DFT results

r2SCAN run on Nb6RuPd [Pm-3], (111) surface, ending in half a plane of Pd over 3 Nb finished: work function = 3.68 eV
r2SCAN run on BaNiSn2Ge [I4mm], (001) surface, ending in Ba over Ge finished: work function = 1.93 eV
r2SCAN run on C15 HfW2 [Fd-3m], (100) surface, ending in half a plane of W over Hf finished: work function = 3.99 eV
r2SCAN run on CaNi5Ge3 [P4/mbm], (100) surface, ending in Ge over Ca2Ni4 finished: work function = 3.77 eV
r²SCAN+rVV10 run on Ca2Cu (1 0 1) surface [Pnma], Ca-terminated, with Ca and Ca beneath finished: work function = 2.76 eV
r2SCAN run on Mg6Si2N (1 1 1) surface [Fm-3m], Mg3Si-terminated, with N beneath finished: work function = 3.94 eV
r2SCAN run on hollandite-type AgMn4O8 (1 0 0) surface, O-terminated, with MnO beneath finished: work function = 6.96 eV
r2SCAN run on SrNiGe3 (0 0 1) surface [I4mm], terminated by half a layer of Sr, with Ge beneath finished: work function = 2.60 eV
r²SCAN+rVV10 run on La4PSe3 (0 1 0) surface [Cmmm], La2PSe-terminated, with La beneath finished: work function = 2.51 eV
r2SCAN run on NdMgGa (0001) surface [P-62m], Nd3Ga-terminated, with Mg3Ga2 beneath finished: work function = 3.09 eV
r2SCAN run on Mg5AgIn4 (0 0 1) surface [P4/mmm], In-terminated, with Mg, In, Mg and Ag beneath finished: work function = 4.27 eV
r2SCAN run on MoMnAs2 (0 1 1) surface [Pmn21], As-terminated, with As and 2 Mo beneath finished: work function = 4.74 eV